DFT results

[PBEsol] KIrF6 in R-3m: lowest optical phonon at the zone centre (negative if imaginary) = 35.20 cm⁻¹
[PET-OMat-S (machine-learned potential)] Sc2FeCo3 in No. 194: lowest optical phonon at the zone centre (negative if imaginary) = 100.5 cm⁻¹
[EAM (force field)] Fe8Ni in No. 139: lowest optical phonon at the zone centre (negative if imaginary) = 88.78 cm⁻¹
[PBEsol] TaVW4 in No. 123: lowest optical phonon at the zone centre (negative if imaginary) = 82.54 cm⁻¹